According to PBEsol+D3, monoclinic ordered Sn0.5Si0.5O2 [#3] (+2% uniaxial strain along [010]) has a hole conductivity effective mass (directional harmonic mean) of 4.211 m_0.
According to DFT-PBE, orthorhombic ZrSiO4 (zirconium silicate) [#65] (at 6 GPa) has a hole conductivity effective mass (directional harmonic mean) of 1.713 m_0.
At the DFT-PBE level, hexagonal NaNbS2 [#194] (+3% biaxial strain in the (10-10) plane) shows a hole conductivity effective mass (directional harmonic mean) of 0.669 m_0, an E_strained − E_unstrained of 14.55 meV per atom and a mean in-plane stress σ∥ (positive = tensile) of 4.316 GPa.
At the DFT-PBEsol level, NbSe2F [P212121] shows a hole conductivity effective mass (directional harmonic mean) of 0.708 m_0 and a relative energy vs. the Amm2 polymorph of -46.35 meV per atom.
According to DFT (LDA), monoclinic Sn4SSeTe2 [#6] has a hole conductivity effective mass (directional harmonic mean) of 0.179 m_0.
According to DFT-PBE, tetragonal SiO2 (silica) [#139] (at 12 GPa) has a hole conductivity effective mass (directional harmonic mean) of 1.701 m_0.
At the DFT-PBEsol level, cubic Na3SbO4 (sodium orthoantimonate) [#218] (-2% biaxial strain in the (111) plane) shows a hole conductivity effective mass (directional harmonic mean) of 2.954 m_0, an E_strained − E_unstrained of 1.418 meV per atom and a mean in-plane stress σ∥ (positive = tensile) of -0.704 GPa.
At the WC level, a freestanding sheet of Hf3S4Se2 (-0.75% biaxial strain in its plane) shows a hole conductivity effective mass (directional harmonic mean) of 0.203 m_0.
According to DFT-PBE, orthorhombic BiInS2Te [#44] (at 1 GPa) (remark: doubtful) has a hole conductivity effective mass (directional harmonic mean) of 2.360 m_0.
According to AM05, monoclinic GePb2O6 [#5] (remark: doubtful) has a hole conductivity effective mass (directional harmonic mean) of 2.220 m_0.
According to PW91, Ta2O5 [Cmmm] (-1.5% uniaxial strain along [100]) has a hole conductivity effective mass (directional harmonic mean) of 2.194 m_0.
At the DFT-r2SCAN level, Cs2Pb2Cl3Br3 [P-4m2] (at 1 GPa) shows a hole conductivity effective mass (directional harmonic mean) of 0.172 m_0.
According to DFT-r2SCAN, TaIrO4 [P21/c] has a hole conductivity effective mass (directional harmonic mean) of 1.119 m_0.
At the DFT-PBE level, trigonal Li2CuClBr2 [#156] (remark: doubtful) shows a hole conductivity effective mass (directional harmonic mean) of 2.105 m_0.
At the optB88-vdW level, monoclinic LaYNb2O8 [#5] (+2.25% shear strain between [001] and [010]) (remark: doubtful) shows a hole conductivity effective mass (directional harmonic mean) of 1.786 m_0.
At the DFT (LDA) level, proustite silver thioarsenite (-3% uniaxial strain along [0001]) shows a hole conductivity effective mass (directional harmonic mean) of 0.454 m_0.
According to MS2, tetragonal CaCdF4 [#123] (+1.6% biaxial strain in the (100) plane, other dimensions held) has a hole conductivity effective mass (directional harmonic mean) of 2.071 m_0.
According to DFT-PBE, tetragonal AgAlSi2N4 [#82] has a hole conductivity effective mass (directional harmonic mean) of 1.051 m_0.
According to DFT-r2SCAN, monoclinic potassium hexabromostannate (remark: doubtful) has a hole conductivity effective mass (directional harmonic mean) of 4.039 m_0.
At the PBE+D3(BJ) level, monoclinic HfZrI4Cl4 [#3] (on the lattice of HfZrBr4Cl4) (remark: doubtful) shows a hole conductivity effective mass (directional harmonic mean) of 0.722 m_0.
At the DFT-PBEsol level, tetragonal Cu2HgHfS4 [#121] shows a hole conductivity effective mass (directional harmonic mean) of 1.040 m_0, a Voigt–Reuss–Hill shear modulus of 15.67 GPa, a Young's modulus (Voigt–Reuss–Hill average) of 44.10 GPa, a stiffness matrix element C11 of 92.79 GPa and a stiffness matrix element C12 of 72.44 GPa.
According to DFT-r2SCAN, hexagonal ScGa2AlO6 [#187] has a hole conductivity effective mass (directional harmonic mean) of 0.800 m_0.
At the DFT (LDA) level, rhombohedral ScGa3O6 [#148] (on the lattice of ScIn3O6) (remark: doubtful) shows a hole conductivity effective mass (directional harmonic mean) of 1.009 m_0.
At the DFT-r2SCAN level, trigonal ScGa2AlN4 [#156] (+1.2% biaxial strain in the (0001) plane) shows a hole conductivity effective mass (directional harmonic mean) of 0.719 m_0.
At the AM05 level, orthorhombic Sb3N5 [#63] (-1.2% uniaxial strain along [001]) (remark: doubtful: the gap is so narrow that the bands may be inverted) shows a hole conductivity effective mass (directional harmonic mean) of 2.759 m_0.
According to PBE+D3(BJ), trigonal ordered Ga0.625Al0.375Se [#156] has a hole conductivity effective mass (directional harmonic mean) of 0.307 m_0.
According to DFT-PBEsol, orthorhombic CsRbAg4I6 [#38] (-1.2% uniaxial strain along [010]) has a hole conductivity effective mass (directional harmonic mean) of 0.665 m_0, an E_strained − E_unstrained of 0.188 meV per atom and a σ_uniaxial (tensile > 0) of -0.128 GPa.
According to DFT-r2SCAN, Al5PAs2Sb2 [Cm] (+2.4% uniaxial strain along [001]) (remark: doubtful) has a hole conductivity effective mass (directional harmonic mean) of 0.347 m_0.
According to GLLB-SC, a freestanding sheet of ordered In0.5Ga0.5Se (on the lattice of InGaS2) has a hole conductivity effective mass (directional harmonic mean) of 0.304 m_0.
At the GFN1-xTB (tight binding) level, B1 silver chloride (+2.4% biaxial strain in the (111) plane, other dimensions held) (remark: doubtful) shows a hole conductivity effective mass (directional harmonic mean) of 0.992 m_0.
At the DFT-PBE level, K2WO4 [C2/m] (at 9 GPa) (remark: doubtful) shows a hole conductivity effective mass (directional harmonic mean) of 5.763 m_0.
At the DFT (LDA) level, orthorhombic ordered Hf0.5Ti0.5O2 [#31] (remark: doubtful) shows a hole conductivity effective mass (directional harmonic mean) of 3.863 m_0.